MoZn [Cmme]; a learned potential, on a structure that the potential relaxed and DFT didn't; V$_{MLIP}$ (MLIP-relaxed geometry, not DFT-relaxed): 14.98 Å3/atom; ΔE$_f$ with both energy and relaxation from an ML potential instead of DFT: 0.082 eV atom⁻¹; machine-learned force field energy above the hull of competing phases (MLFF-optimised geometry, not optimised by DFT): 121 meV atom⁻¹